Computed values

At the hybrid DFT (HSE06) level, the (110) surface of BaIrP (space group Cmce) (9.1 Å film) (remark: doubtful) shows an E_vac − EF of 2.9 eV.

According to hybrid DFT (HSE06), a slab cut parallel to the (100) plane of Au3Lu (approximately 7 Å thick, with Ag on the outermost Au sites) has an E_vac − EF of 4.0 eV.